Calculated properties

orthorhombic IrRh2Co5 (space group C2221) was studied in r2SCAN meta-GGA, where its calculated Eg equals 0.00 eV.